Simulation summary

isotropic Eliashberg theory in PBEsol run on LiSrCu2P2 (P-3m1, No. 164) finished: superconducting Tc within the isotropic approximation to Eliashberg theory = 0.0 K
isotropic Eliashberg theory in PBEsol run on TaRuRh2 (P4/mmm, No. 123) finished: superconducting Tc within the isotropic approximation to Eliashberg theory = 0.5 K
isotropic Eliashberg theory in PBEsol run on LaTh2 (I4/mmm, No. 139) finished: superconducting Tc within the isotropic approximation to Eliashberg theory = 7.2 K
isotropic Eliashberg theory in PBEsol run on Li2Cu3Al (R-3m, No. 166) finished: superconducting Tc within the isotropic approximation to Eliashberg theory = 0.0 K